First-principles data

HSE06-D3(BJ)//r2SCAN+rVV10 gives the reaction HfH4* → Hf vacancy + HfH4(g) at a top Hf atom (originally bonded to 6 F; already out on the surface, 6.3 Å from its lattice site) on fluorine-terminated m-HfO2(-111) with a F surface density of 18.3 nm⁻² (on a reconstructed surface, cell area 1.31 nm²) (remark: not checked against measurements; the last uptake includes an O atom's return to its site; the surface has many rebuilt forms, and lower ones may exist; the surface is metastable, as it has a lower form) a desorption energy of the etch product of 4.15 eV.